Calculated properties

Within DD-PBE0 on r2SCAN geometries, interstitial Ag in amorphous La2O3 (in the 0 charge state, mean over the most stable site of each cell) (remark: not checked against measurements; a learned potential made the glass; the glass settled further in some cells) is found to have a formation energy with μ_Ag set to the energy of an isolated Ag atom of -0.68 eV.
Within DFT-r2SCAN, diffusive transport of aluminum along the Ir(111)/TiN(111) coincidence interface (TiN terminated by N) (16:13 lattice match, 13.9° rotation, strains of 0.8% and 0.8% in TiN) (remark: this method missed its lab check; an idealized interface) is found to have an Al_Ir–V_Ir pair migration barrier along [-101] of 2.47 eV, an Al_Ir–V_Ir pair migration barrier along [1-21] of 2.47 eV, an Em(Al_i) along [-101], interstitial or interstitialcy of 1.51 eV and an Em(Al_i) along [1-21], interstitial or interstitialcy of 1.51 eV.
Within PBEsol ΔSCF on HSE06+D3(BJ) geometries, an O atom (bonded to 3 Hf at 1.99 to 2.08 Å; 4.4 Å from the defect's centre; 4.1 Å into the amorphous HfO2 from the other interface) at an O vacancy (charge 0; 6.2 Å into the amorphous HfO2 from the interface) in a stack of amorphous HfO2/monolayer WS2 stack (remark: atoms' shifts narrowly missed their lab check; one small model of the interface) is found to have an EB − ⟨EB⟩ for O 1s (average taken inside the amorphous HfO2 without the defect) of -0.23 eV, an O 1s initial-state shift with respect to the average binding energy in the interior of the amorphous HfO2 without the defect of -0.31 eV and an O 1s CLS, screening part (ref. mean line inside defect-free a-HfO2) of 0.08 eV.
Within RPBE on r2SCAN geometries, Ti-site Sn (Sn_{Ti}) in Si2Ti (space group No. 63) (remark: not checked against measurements) is found to have a heat of solution of tin (references: bulk Sn and bulk Ti) of 5.75 eV.
Si diffusion along the Σ5 (001) twist grain boundary in fcc Rh was studied in DFT-PBEsol (remark: the same calculation in r2SCAN missed its lab check), where its sum of migration energy along [310] and any defect formation energy equals 1.97 eV, its sum of migration energy along [-130] and any defect formation energy equals 1.95 eV, its minimum activation energy over directions, referenced to bulk diffusion equals -1.29 eV and its Qgb,min − Q_bulk + E_seg equals -1.86 eV.
The reaction O-InEt2* + O3 → O-InEt(OOOEt)* (oxidant's insertion; following O-H* + InEt3 → O-InEt2* + C2H6; the grafted In is bonded to one O and one OH of the surface) on α-cristobalite SiO2(101) with single silanols (one OH per surface Si) at 4.9 per nm² (slab model with a 1.63 nm² lateral cell) was studied in transition-state theory on r2SCAN+rVV10 (remark: not checked against measurements; an electron probably moves on adsorption; its electronic state is in doubt; one determinant describes ozone poorly; the surface has already gained unpaired spins), where its log10 k (s⁻¹) for barrier crossing from the adsorbed state, 100 °C equals 10.1, its log10 k (s⁻¹) for barrier crossing from the adsorbed state, 200 °C equals 10.6, its log10 k (s⁻¹) for barrier crossing from the adsorbed state, 300 °C equals 10.8 and its log10 k (s⁻¹) for barrier crossing from the adsorbed state, 400 °C equals 11.1.
The band of the skeletal bend at C bonded to three C and Hf (mixed with the motion of the slab's own bonds; the lower in wavenumber of 2 such; 2 modes per cell) at the reacting site after the step Si-H* + Hf(MeCp)2Me(OMe) → Si-Hf(MeCp)2(OMe)* + CH4 on (2×1)-reconstructed Si(100) surface with each dimer atom capped by a single H (computational cell 1.2 nm² in area) was studied in rev-vdW-DF2 (remark: the product may have lower forms; less sure, as it couples to atoms that were held), where its harmonic vibrational frequency (intensity-weighted average) equals 326 cm^-1.
Within a mean-field microkinetic model on optB88-vdW//rev-vdW-DF2 (worse than guessing on published processes), the Cp2Ni/O3 thermal ALD process for Ni on a Ni(111) surface (doses: 10 Pa for 2 s then 100 Pa for 10 s, with 5 s purges) (remark: this model missed its lab check; the growth of metal is probably false, as such processes give oxides; the model has no sink for the precursor's carbon, so any that stays limits growth; saturation is unsure, as dense layers rebuild the surface) is found to have a minimum temperature of the ALD window, scanned from 50 to 400 °C of 250 °C.
The reaction AlCl3(PMe3)* + 3 H* (on O) → Al vacancy holding 3 H + AlCl3(PMe3)(g) at a top Al atom (originally bonded to 3 O) on amorphous Al2O3 with an unpassivated surface (periodic surface cell, 1.11 nm² in area) was studied in r2SCAN+rVV10 (remark: not checked against measurements; a state may be metastable; one patch of a glass that a learned potential made), where its E_des(etch product) equals 2.54 eV.
Within harmonic transition-state theory on r2SCAN+rVV10//rev-vdW-DF2, CH3CH2I* → C2H5* + I* on Ru(0001) precovered with 5.9 CH3/nm² (slab area 1.02 × 10⁻¹⁴ cm² per cell) (remark: the same calculation in rev-vdW-DF2 missed its lab check on clean surfaces' barriers; any barrier to entering the layer is left out) is found to have a base-10 logarithm of the reaction probability per incident gas molecule at 300 °C, if not blocked by the layer of 0.0.
Within ωB97M-V/C-PCM//B3LYP-D4, the aqueous oxidation of the Si-Sb bond of SiF3-SbH2 (a cluster model of antimony-doped silicon) by peracetic acid (3 further explicit waters, etchant at 1 mol/L, multistep oxidation) (remark: this method missed its lab check) is found to have a free energy of the pre-reaction complex with respect to the isolated reactants at 25 °C of 37.8 kJ mol⁻¹, a G_rel of the Si–O bond-forming, H-transfer transition state TS1 (25 °C, zero at separated reactants) of 43.3 kJ mol⁻¹, a free energy of the adduct intermediate relative to the isolated reactants at 25 °C of 45.8 kJ mol⁻¹, a Gibbs energy of the second transition state relative to the separated reactants (Si-O forms, Sb-O forms, Si-Sb breaks, O-O breaks and H transfer, 25 °C) of 67.0 kJ/mol and a Gibbs free energy of the product complex relative to the separated reactants at 25 °C of -400.7 kJ mol⁻¹.
Within r2SCAN+rVV10 on rescaled r2SCAN geometries, interstitial F diffusion in B2Zr (space group No. 191) (remark: not checked against measurements) is found to have a migration barrier for 3D diffusion without ZPE correction of 1.59 eV and a 3D diffusion barrier with r2SCAN zero-point correction of 1.56 eV.
One Ar atom in LaAlO3 with an amorphous structure was studied in PBE0-D3(BJ) on r2SCAN+rVV10 geometries (remark: not checked against measurements; a learned potential made the glass; in some cells one of the path's saddles is unconfirmed, so the barrier may be too low), where its median activation energy of permeability for 5 model cells (peak of the lowest-barrier path across the glass, gas-phase reference) equals 3.37 eV.
Within r2SCAN+rVV10, WSSe bilayer sliding from AbA BcB to AbA CaC stacking, lower layer S-W-Se and upper layer Se-W-S from the bottom (under +2% biaxial strain, stacking listed bottom to top, anions in uppercase) (remark: not checked against measurements) is found to have a sliding barrier per area ΔE/A of 1.472 meV/Å², an interlayer shear strength of 390 MPa, a 2D elastic stiffness constant C11 of the monolayer of 125.6 N/m and a 2D elastic stiffness constant C12 of the monolayer of 26.7 N/m.
Within DFT-r2SCAN, an O atom (bonded to 2 In and 2 Zn; 2.67 Å from the defect) at an O vacancy (charge 0; the missing O was bonded to 3 In and 1 Zn; nearest metals In at 2.0 Å, Zn at 2.4 Å, In at 2.5 Å, In at 2.5 Å and In at 3.0 Å) in a-In–Ga–Zn–O with cation ratio In:Ga:Zn = 1:3:6 (remark: such values missed their lab check; a learned potential made the glass; it may ionize in a larger cell) is found to have a C_Q(¹⁷O) of -1.86 MHz and an EFG asymmetry parameter η of 0.52.
A pair made of a Si-on-Hf antisite defect and a Si-on-Hf antisite defect (Si_{Hf}–Si_{Hf}) in hafnon (HfO4Si) (charge -2, atom: O with 1 Si at 1.58 Å and 1 Hf at 2.06 Å, 2.2 Å from the defect) was studied in r2SCAN ΔSCF (remark: such values missed their lab check), where its binding-energy shift of the O 1s photoemission peak from its position in the defect-free material equals -1.94 eV, its initial-state term of ΔEB(O 1s) (defective minus perfect crystal) equals -1.97 eV and its core-hole screening component of the oxygen 1s XPS chemical shift vs. the defect-free crystal equals 0.03 eV.